DFT results

Calculations on Li2TaN2F [Pmmn] with r2SCAN yield a hole effective mass along [100] of 0.25 m₀ and a hole effective mass along the b axis of 0.33 m₀.

Calculations on C12H6O4·2H2O [P-1] with r2SCAN+rVV10 yield a hole eff. mass (12° from bc-plane normal) of 7.8 m₀ and a hole mass along an axis tilted 21° from [1−1−1] of 27 m₀.